First-principles data

Formula	Space group	Method	K0 [GPa]
Ag2Sc2ZrS6	P-31m	r²SCAN	66
Sr2ZnAl2	C2/m	r²SCAN	36
La2Ir4AuSn3	P-4m2	r²SCAN	138
NbPd3Zn2	P4/mmm, #123	r²SCAN	176